Computed values

With GW (G0W0 from PBEsol), we obtain for OsGe (space group P213) (on the lattice of OsSi) a calculated energy band gap of 0.57 eV.